- baddeleyite-type HfO2, substitutional Re on the Hf site, total magnetization (μB): 0 for q = -3, 1 for q = -4, metastable minimum for q = -3: r2SCAN (remark: one charge is never the lowest (negative U); a lower electronic state was found; the host also self-traps holes; such values missed their lab check) full width at half maximum of the emission band at 0 K for hole capture at charge -4 0.48 eV